Calculated properties

Within MACE-MPA-0 (machine-learned potential), RbMg$_{4}$PAs$_{2}$ in P4/mmm, no. 123 is found to have an atomic volume of 25.5 Å³ per atom.
C$_{6}$H$_{16}$CoN$_{10}$O$_{8}$ in P$\bar{1}$, no. 2 ((001) plane strained biaxially by +2.4%) was studied in r2SCAN0, where its magnetization M equals 0.07 μB per atom.
Within HSE06, hexagonal SrNiO$_{3}$ in P6$_{3}$/mmc, no. 194 (+3% strain along [1$\bar{1}$00], no Poisson relaxation) (remark: doubtful) is found to have a CBM effective mass of 1.35 m_0.
ordered MgNi$_{5}$As$_{1.5}$P$_{0.5}$ in C2, no. 5 ((010) plane strained biaxially by -1.5%) was studied in r2SCAN, where its longest Ni bond length in the first coordination shell equals 2.792 Å and its ε$_{zz}$ (z normal to the (010) plane) equals 1.952 %.